Calculated properties

formula, space group, case, functional, cell volume per atom [A^3/atom]
Hg3ZnS4, P-43m, P-42m order, DFT (r2SCAN), 24.3